compound & symmetry & theory & volume [Å³ per atom] \\
\hline
TaVNi6 & Cmmm & HISS & 11.2 \\